Computed values

With PBE0@PBE, we obtain for Al5As2InP4 [Cm, monoclinic] a computed E_g (direct) of 3.185 eV.
Calculations on NRuZr [Pmn21, orthorhombic] with MACE-MPA-0 (machine-learned potential) (remark: without LO-TO splitting) yield a highest-frequency Γ mode without LO–TO splitting of 349 cm-1.
With DFT-PBE, we obtain for γ′-GaNi3 a frequency of the lowest Γ-point optical mode (negative values denote imaginary frequencies) of 170.4 cm-1.
With MACE-MPA-0 (machine-learned potential), we obtain for Mn2CoNi2 [I4mm] a K_0 of 187 GPa.
Calculations on Ba2O9SrTi3 [Amm2, orthorhombic] with rigid-ion Morse (force field) (remark: doubtful) yield a K_0 of 164 GPa.
With DFT-PBEsol, we obtain for Hf7Si8Zr [Pmmm, orthorhombic] a V/N of 17.1 Å³ per atom.
With DFT-PBEsol, we obtain for SnWO5 [I4mm] an electron effective mass m* of 0.99 m_e.
With DFT (LDA), we obtain for BaMn2As2 [I4/mmm] (+1% biaxial strain in the (001) plane) (remark: doubtful) a density of states within about 0.2 eV of the Fermi energy of 0.328 states/eV per atom.